Calculated properties

shorted capacitor of wurtzite Al0.67Sc0.33N (0001) on Pt(111) and under Nb-ended NbN(111), 8 cation planes thick, ordered alloy with zigzag chains of the rarer cation, fcc Pt and rock-salt NbN strained to fit the film, abrupt single-domain model, polarized toward the top interface, at the interface that the polarization points toward
functional: r2SCAN+rVV10
remark: not checked against measurements; the top electrode is strained by up to 5.0%
areal density of N(film)–Nb(electrode) contacts: 7.2 per nm²
length of the shortest contact between nitrogen in the film and niobium in the electrode: 2.48 Å
⟨d⟩ of N(film)–Nb(electrode) contacts: 2.52 Å
areal density of Al(film)–Nb(electrode) contacts: 21.7 per nm²
length of the shortest contact between aluminum in the film and niobium in the electrode: 2.80 Å
⟨d⟩ of Al(film)–Nb(electrode) contacts: 2.87 Å